| Formula | Symmetry | Case | Method | Effective mass of electrons [m_e] |
|---|---|---|---|---|
| Al2AsSb | P3m1 | - | PBEsol | 0.12 |
| AlGaHfMoO8 | Cm | (010) plane strained biaxially by +1.2% | r2SCAN | 2.00 |